Computed values

formula & symmetry & case & method & result \\
\hline
Zr$_{2}$OsPt & Amm2 & - & DFT-r2SCAN & mass density 12.67 g/cm3; formation energy with respect to competing phases 159 meV atom⁻¹; crystal binding energy relative to isolated atoms 7.05 eV per atom; electronic DOS g(E$_{F}$) 0.73 per eV per atom \\
Co$_{3}$Si & Fm$\bar{3}$m & no spin & DFT-r2SCAN & mass density 8.30 g/cm3; crystal binding energy relative to isolated atoms 4.64 eV per atom; electronic DOS g(E$_{F}$) 2.386 per eV per atom \\
Cu$_{2}$PO$_{4}$ & C2/c & - & DFT-r2SCAN & mass density 4.50 g/cm3; formation energy with respect to competing phases 56 meV atom⁻¹; crystal binding energy relative to isolated atoms 4.71 eV per atom \\
cubic CsInI3 (cesium indium iodide) & Pm-3m, no. 221 & - & r2SCAN+rVV10 & mass density 4.74 g/cm3; formation energy with respect to competing phases 25 meV atom⁻¹; crystal binding energy relative to isolated atoms 2.64 eV per atom; electronic DOS g(E$_{F}$) 0.22 per eV per atom \\
LuHfAsSe & R3m & - & DFT-r2SCAN & mass density 9.94 g/cm3; formation energy with respect to competing phases 185 meV atom⁻¹; crystal binding energy relative to isolated atoms 5.42 eV per atom; electronic DOS g(E$_{F}$) 0.44 per eV per atom \\
PbGePo$_{2}$ & R3m & - & r2SCAN+rVV10 & mass density 8.86 g/cm3; formation energy with respect to competing phases 79 meV atom⁻¹; crystal binding energy relative to isolated atoms 3.11 eV per atom \\
NaGaCl4 & P212121 & - & r2SCAN+rVV10 & mass density 2.61 g/cm3; formation energy with respect to competing phases -63 meV atom⁻¹; crystal binding energy relative to isolated atoms 3.26 eV per atom \\
BeSnF$_{4}$ & P4/n & - & r2SCAN+rVV10 & mass density 4.45 g/cm3; formation energy with respect to competing phases 17 meV atom⁻¹; crystal binding energy relative to isolated atoms 4.78 eV per atom \\